Computed values

vacancy-ordered double perovskite Cs2TeCl6 (space group Fm-3m) / SCAN / enthalpy of formation -1.56 eV per atom